Calculated properties

Crystal, Case, Functional, Remark, Result
β-Si3N4(0001) slab terminated by 6.0 NH2 and 6.0 NH per square nanometer of surface, "surface N atom (bonded to 2 Si, and to Zr of the adsorbate; 1.4 Å below the adsorbate-free surface's top heavy atom) beside the adsorbed product of the step N-ZrCl3* + NH3 → N-ZrCl2(NH2)* + HCl (earlier: ZrCl4 binds at N-H and loses Cl as HCl), adsorbed at an areal density of 0.67/nm²", r²SCAN on r²SCAN+rVV10 geometries, the product may have lower forms, "Bader effective charge of nitrogen in the ground state -2.14 e; final-state partial charge on N from Bader analysis, including the charge of the core hole -1.64 e"
α-cristobalite SiO2(101) with 4.9 single silanols per nm², "N atom (in C8H21HfN2O2; bonded to 2 C and Hf; one of 2 alike) of the adsorbed product of the step O-Hf(NEtMe)3* + glycol → O-Hf(NEtMe)2(OCH2CH2OH)* + HNEtMe (earlier: Hf(NEtMe)4 binds at O-H and loses NEtMe as HNEtMe), coverage 0.61 per nm²", r²SCAN on r²SCAN+rVV10 geometries, the product may have lower forms, "Bader effective charge of nitrogen in the ground state -1.29 e; final-state partial charge on N from Bader analysis, including the charge of the core hole -1.19 e; screening electrons gained by the adsorbate with the core hole (Bader count, which overstates charge transfer) 0.12; initial-state N 1s CLS range over like atoms (max − min) 0.31 eV"